[PBEsol, with HSE06's band energies] BaZnO2 (space group P3121), carriers: electrons: acoustic-phonon resistivity share ρ_ac/ρ for electrons (nearest 5%) = 5 %, conduction-band density-of-states mass from the HSE06 band structure = 0.39 m0